First-principles data

Ca3PtAl3Sn2 in P-62m, no. 189 was studied in TM (remark: doubtful: it includes the strain energy of another functional's geometry), where its formation energy equals -0.64 eV/atom.
Zr3C in Immm was studied in HSE06 (remark: doubtful: it includes the strain energy of another functional's geometry), where its formation energy equals -0.50 eV/atom.